Computed values

formula & space group & system & theory & result \\
\hline
B31 NiSi(100) & - & 10.2 Å film & DFT-LDA & electronic density of states at the Fermi level N(E$_F$) 0.494 states/eV per atom \\
monoclinic ordered W$_{0.5}$Mo$_{0.5}$S$_{1.5}$Se$_{0.5}$ & Cm, No. 8 & two-dimensional (2D) nanosheet, 2 layers & DFT-LDA & conduction-band effective mass 0.40 m_e \\